Simulation summary

[PBEsol ΔSCF on r2SCAN+rVV10 geometries] pristine TiN(100), C atom (bonded to 2 H and 2 C; one of 2 alike) of intact adsorbed (benzene)(1,3-cyclohexadiene)ruthenium, surface coverage 0.86 nm⁻² (remark: not checked against measurements; partly dissociated, with a bond stretched by over 18%; the hole is probably overscreened in this small cell; a charge-transfer final state, so the main line may lie higher): core-level C 1s binding-energy shift (relative to C bonded to 2 H and 2 C in gaseous Ru(C6H6)(chd), after adding the adsorbate-free surface's work function) = -1.27 eV
[harmonic free energies on r2SCAN+rVV10//rev-vdW-DF2] NH3 adsorbed on Mo(111), in-plane cell area 1.2 nm² (remark: rough, and ignores reactions): equilibrium coverage (200 °C, under 10 Pa of NH3) = 0.8 per nm², equilibrium coverage (300 °C, under 10 Pa of NH3) = 0.0 per nm², equilibrium coverage (400 °C, under 10 Pa of NH3) = 0.0 per nm²
[rev-vdW-DF2] Pt_Mo defect 0.6 Å beneath the Si-terminated (110) surface of Mo3Si: height of Pt above the clean surface's top atoms = -0.48 Å, displacement of Pt from the lattice site = 0.24 Å, distance from Pt to the nearest Si = 2.51 Å, distance from Pt to the nearest Mo = 2.73 Å, Bader charge of Pt = -0.87 e, largest displacement of a host atom = 0.05 Å
[rev-vdW-DF2] Al(CH3)Cl2/IrAl(110) with mixed Al/Ir termination: zero-point energy change on adsorption = 0.01 eV, net Bader charge on the adsorbate = -0.01 e, work function change on adsorption (one adsorbate per 1.02 nm²) = 0.07 eV, highest harmonic wavenumber of the adsorbate = 3015 cm-1
[ωB97M-V//ωB97X-D3(BJ)] gas-phase protolysis Mo(CH2CHCH2)Cp(CO)2 + HI → Mo(CH2CHCH2)I(CO)2 + CpH (remark: this method missed its lab check on transition metals' reaction enthalpies): reaction enthalpy at 298 K = 109.5 kJ/mol, Gibbs energy of reaction at 100 °C and 1 bar = 92.3 kJ/mol, Gibbs energy of reaction at 200 °C and 1 bar = 88.0 kJ/mol, Gibbs energy of reaction at 300 °C and 1 bar = 83.8 kJ/mol, Gibbs energy of reaction at 400 °C and 1 bar = 79.8 kJ/mol
[HSE06 on r2SCAN geometries] amorphous Ga-Zn mixed oxide with a molar Ga-to-Zn ratio of 5:1, O atom (bonded to 2 Ga and 1 Zn at 1.85 to 2.08 Å), defect-free, melt-quenched sample 2 (remark: such values missed their lab check; a learned potential made the glass): quadrupole coupling C_Q of ¹⁷O = 5.72 MHz
[B2GP-PLYP-D3(BJ)//ωB97X-D3(BJ)] gaseous IrOBr2, name: dibromooxoiridium (remark: not checked against measurements): adiabatic ionization energy = 9.04 eV, vertical electron affinity = 2.30 eV, adiabatic electron affinity = 2.72 eV
[r2SCAN+rVV10] perovskite SrTiO3 with 1 La for Sr and 1 Li for Sr in 4 formula units, lowest arrangement found, stress-free, space group Cm (remark: not checked against measurements): mean bond length of Ti = 1.933 Å, shortest bond of Ti = 1.818 Å, effective coordination number of Ti = 5.5, largest displacement of Ti from its ideal site = 0.19 Å, largest displacement of O from its ideal site = 0.41 Å
[RPBE] (10-14) twin in TaN (WC prototype) (remark: not checked against measurements; a lower structure may exist): work of separation = 3.63 J/m²
[transition-state theory on HSE06-D3(BJ)//r2SCAN+rVV10] CuCl2 surface with (001) orientation, ligand transfer Cl* + Al(CH3)3 → CH3* + AlCl(CH3)2, which hands CH3 to a top Cu atom (originally bonded to 4 Cl), surface area of 1.67 nm² per cell (remark: r2SCAN+rVV10 missed its lab check on barriers; a higher saddle may lie on the way; a lower magnetic state may exist; a lower path may exist; a spin crossing wasn't calculated; its electronic state is in doubt): log10 of the rate of crossing the barrier in s⁻¹ (from the gas at 1 Torr, per free site, 150 °C) = -9.0, log10 of the rate of crossing the barrier in s⁻¹ (from the gas at 1 Torr, per free site, 250 °C) = -7.2, log10 of the rate of crossing the barrier in s⁻¹ (from the gas at 1 Torr, per free site, 350 °C) = -5.9, log10 of the rate constant of crossing the barrier in s⁻¹ (from the adsorbed state, 150 °C) = -2.9, log10 of the rate constant of crossing the barrier in s⁻¹ (from the adsorbed state, 250 °C) = 0.0, log10 of the rate constant of crossing the barrier in s⁻¹ (from the adsorbed state, 350 °C) = 1.9
[r2SCAN] sapphire (Al2O3), C–Ga complex (C(Al)–Ga(Al)), defect charge +1, C1 point symmetry: mean distance from C to 3 O neighbours (for the defect's C) = 1.298 Å, net spin moment = 0 μB
[B2GP-PLYP-D3(BJ)//ωB97X-D3(BJ)] gaseous HNO3, name: nitric acid: vertical ionization energy = 12.71 eV
[HSE06 on r2SCAN geometries] InGaZnO4 with an amorphous structure, Zn atom (bonded to 5 O; 3.82 Å from the defect) at an O vacancy holding two H (charge 0; as two H on metals; the missing O was bonded to 1 Ga and 3 Zn; nearest metals Zn at 1.7 Å, Zn at 1.9 Å, Zn at 2.5 Å, Ga at 3.1 Å and In at 3.4 Å) (remark: such values missed their lab check; a learned potential made the glass): quadrupole coupling C_Q of ⁶⁷Zn = -14.5 MHz
[RPBE on rescaled r2SCAN geometries] WC [P-6m2], isolated 1.26 nm thick (10-10) slab, 10 atomic planes, top and bottom surfaces differ, upper one terminated by C (remark: functionals differ widely on its moments): density of states at the Fermi level = 0.370 states/(eV atom)
[B3LYP-D4/C-PCM] first transition state in the aqueous cleavage of the Ge-O bond of Ge(OH)3-OSiH3 (a cluster model of SiGe's oxide) by HF with H3O⁺, 3 further explicit waters, etchant at 1 mol/L, its parts already together, associative path; at this point: Ge-F forms and H transfer: Ge-O distance (bond to the leaving group) = 1.794 Å, magnitude of the imaginary frequency = 134 cm-1, Ge-F distance (forming bond) = 2.409 Å, angle between the forming bond and the bond to the leaving group = 178 degrees
[RPBE ΔSCF on r2SCAN+rVV10 geometries] uncovered (111) face of copper, N atom (bonded to 2 H and N, and to Cu of the surface) of intact adsorbed MeNHNH2, surface coverage 1.14 nm⁻² (remark: its lab check passed, but had no case like this): core-level N 1s binding energy (from the Fermi level, calibrated to one measured line) = 400.85 eV
[ωB97X-D3(BJ)] gaseous MnO3⁻, singlet, anion of: manganese trioxide: Mn-O distance (center to ligand) = 1.582 Å, O-Mn-O angle = 120 degrees
[PBE0-D3(BJ)/SMD//B3LYP-D4] aqueous cleavage of the Si-Si bond of SiH-Si under the dimer of a nine-atom cage cut from Si(100) and capped with H (a cluster model of silicon) by HF, 3 added explicit waters, c(etchant) = 1 mol/L, direct no-adduct path instead of the lowest path located (remark: this method missed its lab check): Gibbs energy barrier at 25 °C (largest rise from the reactants or any minimum reached first) = 124.7 kJ/mol
[r2SCAN-D4//ωB97X-D3(BJ)] gas-phase ion-pair formation e⁻ + Mo(EtCp)(CO)2(NO) → Mo(EtCp)(CO)(NO)⁻ + CO⁺ + e⁻ (remark: not checked against measurements): thermochemical threshold energy at 0 K = 14.75 eV
[PBE0-D3(BJ)//ωB97X-D3(BJ)] gaseous CoO(OH), name: hydroxooxocobalt (remark: not checked against measurements; the double hybrid and the other functionals disagree): vertical ionization energy = 10.57 eV
[RPBE//PBE0-D3(BJ)] gas-phase reaction cyclo[C(CH2CH3)CH2CH2CHCHCH] → cyclo[C(CH2)CH2CH2CHCHCH] + CH3: reaction enthalpy at 298 K = 237.4 kJ/mol
[HSE06//r2SCAN+rVV10] β-Si3N4(0001) with 6.0 F and 6.0 NH per nm² (remark: a thin slab's edges, which may be those of its other face): valence band maximum relative to the vacuum level = -6.92 eV
[transition-state theory on r2SCAN+rVV10] disordered RuO2 layer on Ru(0001), with 3.8 OH per nm² (a model of ruthenium's native oxide), bis(ethylcyclopentadienyl)ruthenium adsorbed on a full inhibitor layer of (dimethylamino)trimethylsilane (bound by SiMe3(NMe2) + H* → SiC3H9* + C2H7N; 2.5 per nm²), 1.57 nm² cell (remark: not checked against measurements; one patch of a glass that a learned potential made; with estimated vibrations): Arrhenius activation energy of molecular desorption (250 °C) = 0.60 eV, log10 of the prefactor of molecular desorption in s⁻¹ (250 °C) = 18.2, log10 of the rate constant of molecular desorption in s⁻¹ (150 °C) = 11.1, log10 of the rate constant of molecular desorption in s⁻¹ (250 °C) = 12.5
[HISS] Si DB with three O nearest neighbours near the Si(001)/SiO2 interface (model #3), 3.6 Å into the amorphous SiO2 from interface 2, total charge 0, reaction: Si-H + HF → Si-F + H2 (remark: one path at one site in one model; not checked against measurements): reaction energy (final less initial state) = -0.89 eV
[rev-vdW-DF2//r2SCAN+rVV10] otherwise clean Si(001)-(2×1) with one subsurface C atom directly below the reaction site, reaction SiH2Cl* → SiHCl* + H* (decomposition of an adsorbed fragment; the group's H moves to a surface Si atom that is three or more bonds from its site, and its Si atom bonds to a surface Si atom that is two bonds from its site) at the two atoms of one dimer (Si-SiH2Cl and Si-Cl), A = 2.36 nm² per surface cell (remark: r2SCAN+rVV10 missed its lab check on barriers; other bonds change too): reverse barrier = 1.92 eV
[r2SCAN+rVV10] Pca2_1 ZrO2 (011) slab in vacuum (8 cation layers), polar axis c, with 1 × (O added as a peroxide) on each face per 38 Å² cell, faces named by its polarization as cut (remark: not checked against measurements; the film left that phase as it relaxed, and what it became depends on the search): spacing between cation layers 7 and 8 (counted from the polarization's positive face) = 1.158 Å
[ωB97M-V] the gas-phase reaction Zr(MeCp)Et3 → Zr(MeCp)HEt2 + C2H4 (remark: not checked against measurements; the saddle lies below the separated products): activation enthalpy at 298 K (one step) = 94.8 kJ/mol, Gibbs energy of activation at 298 K and 1 bar (one step) = 103 kJ/mol, Gibbs energy of activation at 500 K and 1 bar (one step) = 107 kJ/mol, Gibbs energy of activation at 700 K and 1 bar (one step) = 110 kJ/mol, activation entropy at 298 K and 1 bar (one step) = -28 J/(mol K)
[r2SCAN] F-43m InAs containing 2.8×10²⁰ cm⁻³ of Be_In defects (1.56% of In sites), periodically repeated neutral impurity, at the pure host's r2SCAN+rVV10 lattice constants, SOC not included (remark: not checked against measurements): Fermi level below the valence band edge (undoped host with as many holes in rigid bands) = 0.115 eV, density of states at the Fermi level (undoped host with as many holes in rigid bands) = 3.7e+21 per eV per cm³
[r2SCAN-D4//ωB97X-D3(BJ)] gas-phase dissociative electron attachment e⁻ + SbMe2(SMe) → SbMe(SMe)⁻ + CH3 (remark: not checked against measurements): thermochemical threshold energy at 0 K = 0.96 eV
[r2SCAN+rVV10] substrate-free film of 5 cation layers cut parallel to (001) from crystalline GeO2 of the α-PbO2 structure type (Pbcn), bare slab, Miller indices for a 4.3 × 5.3 × 4.8 Å cell (remark: not checked against measurements): effective coordination number in cation layer 1 (counted from the surface, mean of both faces) = 4.8, effective coordination number in cation layer 2 (counted from the surface, mean of both faces) = 5.9, effective coordination number in cation layer 3 (counted from the surface, mean of both faces) = 5.9
[HISS] monoclinic HfO2 [P21/c], Ag substituting for Hf (Ag(Hf)), μ_tot(q = +1) = 0 μB, μ_tot(q = 0) = 1 μB (remark: one charge is never the lowest (negative U); one vibration describes it poorly; such values missed their lab check): effective phonon energy (charge +1, along the +1/0 configuration coordinate) = 85 meV, Huang Rhys factor (charge 0, from the geometry of charge +1) = 47, effective phonon energy (charge 0, along the +1/0 configuration coordinate) = 29 meV
[LC-ωPBE-D3(BJ)/SMD//B3LYP-D4 with no outer waters and a literature proton hydration energy] aqueous equilibrium [Fe(C2H7O7P2)(H2O)4]²⁺ + H2O ⇌ [Fe(C2H7O7P2)(OH)(H2O)4]⁺ + H⁺, ligand, in any protonation state: 1-hydroxyethane-1,1-diphosphonate (remark: the same calculation in ωB97M-V/SMD missed its lab check; the method's mean absolute error on like measurements is 4.1 log units): pKa at 25 °C = -2.0